Calculated properties

According to r²SCAN+rVV10, a freestanding (111)-oriented HfO2 thin film 6 cation layers thick, cut from the ferroelectric orthorhombic Pca2_1 phase (polar axis c, with 1 × (OH⁻ added on the positive face and H⁺ added on the negative face), doped with 1 Al for Hf and 1 interstitial H per 45 Å² cell, dopants in the middle layers) (remark: not checked against measurements) has an average ECN of Al of 5.8, an average bond length d_avg at the Al site of 1.942 Å, an average net Bader charge per Al atom of 2.52 e, a minimum separation d_min between aluminum and hydrogen atoms of 2.16 Å and a change in bond vectors far from the dopant atoms (mean) of 0.02 Å.